DFT results

formula, case, functional, remark, result
bare Ru(0001), "reaction [C4H9S]* + TiBr4 → Br* + [C4H9S]TiBr3 at a full inhibitor layer of butanethiol (bound by BuSH → C4H9S* + ½ H2; 5.7 per nm²), less one molecule per cell,, 1.57 nm² cell, gas at 10 Pa", transition-state theory on rev-vdW-DF2//r2SCAN+rVV10, "not checked against measurements; from a constrained structure, not a true saddle; the adsorbed precursor is ionized, so this holds only at about one per cell; the products lie above the transition state; the top may be a constrained point on the way into the layer; with estimated vibrations", "Arrhenius activation energy for reaction from the adsorbed state (400 °C) 0.97 eV; log k (base 10, k in s⁻¹) for the surface reaction from the adsorbed state at 400 °C 5.6"
amorphous SiO2 with 4.1×10¹⁴ OH/cm², "reaction O-H* + Ir(MeCp)(chd) → O-Ir(chd)* + MeCpH (Ir(MeCp)(chd) = (1,3-cyclohexadiene)(methylcyclopentadienyl)iridium) at a full inhibitor layer of (dimethylamino)trimethylsilane (bound by SiMe3(NMe2) + H* → SiC3H9* + C2H7N; 2.8 per nm²), 1.45 nm² supercell, gas pressure 10 Pa", transition-state theory on r2SCAN+rVV10, "not checked against measurements; from a constrained structure, not a true saddle; one patch of a glass that a learned potential made; the slab has a lower form; with estimated vibrations", "Arrhenius activation energy for reaction from the adsorbed state (250 °C) 3.79 eV; lg(A/s⁻¹) for the forward reaction of the adsorbed reactant, T = 250 °C 13.5; log k (base 10, k in s⁻¹) for the surface reaction from the adsorbed state at 250 °C -23.0; log10 of the reaction probability per impingement at T = 250 °C -36.4"
bare TiN(100), "reaction [C2H5S]* + Ru(tmm)(CO)3 → [C2H5S]Ru(tmm)(CO)2* + CO (Ru(tmm)(CO)3 = tricarbonyl(trimethylenemethane)ruthenium) at a full inhibitor layer of diethyl disulfide (bound by Et2S2 → 2 C2H5S*; 2.8 per nm²), less one molecule per cell,, 1.78 nm² cell, gas at 10 Pa", transition-state theory on rev-vdW-DF2//r2SCAN+rVV10, "not checked against measurements; a higher saddle may lie on the way; from a constrained structure, not a true saddle; with estimated vibrations", "Arrhenius activation energy for reaction from the adsorbed state (250 °C) 2.64 eV; log k (base 10, k in s⁻¹) for the surface reaction from the adsorbed state at 250 °C -12.4; log10 of the reaction probability per impingement at T = 250 °C -24.1"
"Cu (100), bare", "reaction [C4H9S]* + HfCl4 → Cl* + [C4H9S]HfCl3 at a full inhibitor layer of butanethiol (bound by BuSH → C4H9S* + ½ H2; 5.9 per nm²), less one molecule per cell,, 1.01 nm² supercell, gas pressure 10 Pa", transition-state theory on optB88-vdW//r2SCAN+rVV10, "not checked against measurements; from a constrained structure, not a true saddle; the reference layer relaxed to a lower form; the top may be a constrained point on the way into the layer; with estimated vibrations", "Arrhenius activation energy for reaction from the adsorbed state (250 °C) 0.87 eV; log k (base 10, k in s⁻¹) for the surface reaction from the adsorbed state at 250 °C 4.9; log10(k_rev/s⁻¹) at 250 °C 6.7; log10 of the reaction probability per impingement at T = 250 °C -7.0"
OH-terminated monoclinic HfO2(-111) (2.3 terminal and 2.3 bridging OH nm⁻²), "reaction O-H* + HfCl4 → O-HfCl3* + HCl at a full inhibitor layer of (dimethylamino)trimethylsilane (bound by SiMe3(NMe2) + H* → SiC3H9* + C2H7N; 3.1 per nm²), less one molecule per cell,, 1.31 nm² supercell, gas pressure 10 Pa", transition-state theory on rev-vdW-DF2//r2SCAN+rVV10, "not checked against measurements; from a constrained structure, not a true saddle; the reference layer relaxed to a lower form; with estimated vibrations", "Arrhenius activation energy for reaction from the adsorbed state (250 °C) 1.32 eV; log k (base 10, k in s⁻¹) for the surface reaction from the adsorbed state at 250 °C 1.0; log10 of the reaction probability per impingement at T = 250 °C -0.2"
"W (110), bare", "reaction Zr(NMe2)4 → C8H23N4Zr* + H* (by C-H scission; Zr(NMe2)4 = tetrakis(dimethylamido)zirconium) at a full inhibitor layer of butanethiol (bound by BuSH → C4H9S* + ½ H2; 6.1 per nm²), 1.48 nm² supercell, gas pressure 10 Pa", transition-state theory on optB88-vdW//r2SCAN+rVV10, "not checked against measurements; from a constrained structure, not a true saddle; with estimated vibrations", "Arrhenius activation energy for reaction from the adsorbed state (250 °C) 7.12 eV; log k (base 10, k in s⁻¹) for the surface reaction from the adsorbed state at 250 °C -60.7; log10 of the reaction probability per impingement at T = 250 °C -74.2"
"Si(110), with one H on each top Si atom", "reaction Ru(dmbd)(CO)3 → Ru(dmbd)(CO)2* + CO (Ru(dmbd)(CO)3 = tricarbonyl(2,3-dimethylbutadiene)ruthenium), 1.25 nm² cell, gas at 10 Pa", transition-state theory on r2SCAN+rVV10, this method missed its lab check on sticking probabilities, "Arrhenius activation energy for reaction from the adsorbed state (250 °C) 1.61 eV; lg(A/s⁻¹) for the forward reaction of the adsorbed reactant, T = 250 °C 13.4; log k (base 10, k in s⁻¹) for the surface reaction from the adsorbed state at 250 °C -2.2; log10(k_rev/s⁻¹) at 250 °C 8.0; log10 of the reaction probability per impingement at T = 250 °C -16.5"
amorphous Al2O3 with 7.2×10¹⁴ OH/cm², "reaction O-H* + Ru(dmpd)2 → O-Ru(dmpd)* + Hdmpd (Ru(dmpd)2 = bis(2,4-dimethylpentadienyl)ruthenium), 2.22 nm² supercell, gas pressure 10 Pa", transition-state theory on rev-vdW-DF2//r2SCAN+rVV10, this method missed its lab check on sticking probabilities; a lower path may exist; one patch of a glass that a learned potential made; the saddle may be that of another motion; the slab has a lower form, "Arrhenius activation energy for reaction from the adsorbed state (250 °C) 1.25 eV; log k (base 10, k in s⁻¹) for the surface reaction from the adsorbed state at 250 °C -0.1; log10(k_rev/s⁻¹) at 250 °C 8.4; log10 of the reaction probability per impingement at T = 250 °C -9.4"